Simulation summary

Compound & Space group & Case & Theory & Result & experiment \\
\hline
tetragonal ScTiGa & P4/nmm, tetragonal & - & r2SCAN & density 4.695 g/cm³; mean nearest-neighbour distance 2.792 Å; cell parameter a 3.921 Å; unit cell dimension c 7.479 Å; mean Ga–neighbor distance (9 nearest neighbors) 2.820 Å & - \\
rhombohedral Rh$_{2}$AlIn & R-3m, rhombohedral & periodic 4/4 multilayer & r2SCAN & density 9.653 g/cm³; mean nearest-neighbour distance 2.580 Å; cell parameter a 4.372 Å; unit cell dimension c 43.35 Å; mean In–neighbor distance (8 nearest neighbors) 2.750 Å; mean Al–neighbor distance (8 nearest neighbors) 2.629 Å & - \\
orthorhombic SbNbO$_{4}$ & Cmc2$_{1}$, orthorhombic & - & r2SCAN & density 5.551 g/cm³; mean nearest-neighbour distance 1.949 Å; cell parameter a 3.929 Å; cell length b 14.70 Å; unit cell dimension c 5.774 Å; mean Sb–neighbor distance (7 nearest neighbors) 2.519 Å & SbNbO4 (stibiocolumbite, Pna21): density 5.68 g/cm³ (calculated from unit cell, X-ray) \\
tetragonal MgHf$_{2}$In & P4/mmm, tetragonal & - & r2SCAN & density 9.704 g/cm³; mean nearest-neighbour distance 3.081 Å; cell parameter a 4.358 Å; unit cell dimension c 4.471 Å; mean Hf–neighbor distance (12 nearest neighbors) 3.108 Å & - \\
tetragonal AgAuZnGeTe$_{4}$ & I-4, tetragonal & periodic 1/1 multilayer & r2SCAN & density 6.554 g/cm³; mean nearest-neighbour distance 2.668 Å; cell parameter a 6.303 Å; unit cell dimension c 12.16 Å; mean Ag–neighbor distance (4 nearest neighbors) 2.784 Å; mean Au–neighbor distance (4 nearest neighbors) 2.722 Å & - \\
hexagonal Nb$_{2}$Ta$_{2}$AlGa & P-6m2, hexagonal & periodic 1/1 multilayer & r2SCAN & density 10.52 g/cm³; mean nearest-neighbour distance 2.694 Å; cell parameter a 4.643 Å; unit cell dimension c 5.447 Å; mean Al–neighbor distance (11 nearest neighbors) 2.866 Å; mean Ga–neighbor distance (11 nearest neighbors) 2.867 Å & - \\
tetragonal K$_{2}$Na$_{2}$PoTe & P4mm, tetragonal & periodic 1/1 multilayer & HSE06 & density 3.501 g/cm³; mean nearest-neighbour distance 3.302 Å; cell parameter a 5.098 Å; unit cell dimension c 8.411 Å; mean Po–neighbor distance (9 nearest neighbors) 3.494 Å; mean Te–neighbor distance (9 nearest neighbors) 3.460 Å & - \\
orthorhombic RbKAuP & Ama2, orthorhombic & - & HSE06 & density 4.825 g/cm³; mean nearest-neighbour distance 2.895 Å; cell parameter a 6.400 Å; cell length b 7.500 Å; unit cell dimension c 10.11 Å; mean Au–neighbor distance (2 nearest neighbors) 2.400 Å & - \\
orthorhombic HfBiSb & Pma2, orthorhombic & periodic 2/2 multilayer & r2SCAN & density 10.98 g/cm³; mean nearest-neighbour distance 3.031 Å; cell parameter a 5.974 Å; cell length b 8.623 Å; unit cell dimension c 5.981 Å; mean Sb–neighbor distance (5 nearest neighbors) 3.064 Å & - \\
tetragonal BaSrHgSn & P4/mmm, tetragonal & periodic 2/2 multilayer & r2SCAN & density 6.460 g/cm³; mean nearest-neighbour distance 3.528 Å; cell parameter a 5.817 Å; unit cell dimension c 16.54 Å; mean Sr–neighbor distance (8 nearest neighbors) 3.492 Å; mean Ba–neighbor distance (8 nearest neighbors) 3.648 Å & - \\
tetragonal MnFeNi$_{4}$Si$_{2}$ & P4/mmm, tetragonal & - & PBEsol & density 7.687 g/cm³; mean nearest-neighbour distance 2.459 Å; cell parameter a 3.575 Å; unit cell dimension c 6.792 Å; mean Si–neighbor distance (12 nearest neighbors) 2.486 Å & - \\
CoPdMnNi & R-3m & 4 + 4 superlattice & PBEsol & density 9.991 g/cm³; mean nearest-neighbour distance 2.457 Å; cell parameter a 2.550 Å; unit cell dimension c 98.80 Å; mean Ni–neighbor distance (12 nearest neighbors) 2.541 Å; mean Mn–neighbor distance (12 nearest neighbors) 2.540 Å & - \\
orthorhombic LaNiSnGe & Cmcm, orthorhombic & - & r2SCAN & density 7.496 g/cm³; mean nearest-neighbour distance 2.642 Å; cell parameter a 4.403 Å; cell length b 17.67 Å; unit cell dimension c 4.429 Å; mean Ge–neighbor distance (4 nearest neighbors) 2.433 Å & - \\
tetragonal SnGeSi$_{6}$ & I-4, tetragonal & periodic 1/1 multilayer & HSE06 & density 3.410 g/cm³; mean nearest-neighbour distance 2.387 Å; cell parameter a 5.601 Å; unit cell dimension c 11.17 Å; mean Ge–neighbor distance (4 nearest neighbors) 2.424 Å; mean Sn–neighbor distance (4 nearest neighbors) 2.559 Å & - \\
orthorhombic CrWMn$_{2}$O$_{8}$ & Amm2, orthorhombic & periodic 1/1 multilayer & r2SCAN & density 5.011 g/cm³; mean nearest-neighbour distance 1.773 Å; cell parameter a 6.500 Å; cell length b 5.724 Å; unit cell dimension c 8.439 Å; mean Cr–neighbor distance (4 nearest neighbors) 1.670 Å & - \\
CrGeO2 & R-3m & - & r2SCAN & density 5.483 g/cm³; mean nearest-neighbour distance 2.021 Å; cell parameter a 2.954 Å; unit cell dimension c 18.84 Å; mean Cr–neighbor distance (6 nearest neighbors) 1.989 Å & - \\